Within DFT (PBEsol), Mg3Gd2Ni2 (Cmmm) is found to have a magnetic moment of 2.05 μB/atom.